Simulation summary

DFT (PBEsol) run on ordered Mg0.5Zn0.5S0.5Se0.5 [P3m1, no. 156], neutral antisite selenium on the sulfur sublattice (SeS) (site 3 of 3), 48-atom cell, from the pure elements finished: defect formation enthalpy ΔHf = 0.21 eV